Calculated properties

crystal, space group, system, theory, ΔEf [eV/atom], expt.
Ta2N3, P21/m, -, OFR2, -1.23, -
ScMoSi, P-62m, -, DFT-r2SCAN, -0.51, -
Ge4Se3S, Pmn21, -, DFT-r2SCAN, -0.16, -
TlPb2Se3, Immm, -, r2SCAN+rVV10, -0.54, -
Ni48B15S, Cm, NM calculation, DFT-r2SCAN, -0.23, -
hafnium orthosilicate (HfSiO4), I41/amd, NM calculation, DFT-r2SCAN, -3.47, "HfSiO4 (hafnon (zircon structure), I41/amd): formation enthalpy -2050.6 kJ/mol (298 K, drop solution calorimetry)"
Rb16K7InRh8Cl48, P-3m1, -, DFT-r2SCAN, -1.69, -
Al2Se2S, Cc, -, DFT-r2SCAN, -1.08, -